First-principles data

RbC₈ [#191] (+2% biaxial strain in the (0001) plane) was studied in r2SCAN+D4, where its mean density of states in a window of roughly ±0.2 eV centred on E_F equals 0.220 states/eV per atom.